Simulation summary

r2SCAN gives an In atom (bonded to 5 O; 3.60 Å from the defect) at an O vacancy holding two H (charge +2; as one H on metal and a hydroxyl; the missing O was bonded to 2 Ga and 1 Zn; nearest metals Ga at 1.9 Å, Ga at 1.9 Å, Zn at 2.6 Å, In at 3.6 Å and Ga at 3.8 Å) in low-density amorphous InGaZnO4 (5.24 g/cm³) (remark: not checked against measurements; a learned potential made the glass; without the cell's charged background, about 0.2 eV higher per unit of positive charge; with the core hole its sign may differ) an initial-state In 1s binding-energy shift (relative to its element's mean in the defect-free film) of 0.10 eV and an initial-state In 1s binding-energy shift (relative to the same atom without the defect) of -0.23 eV.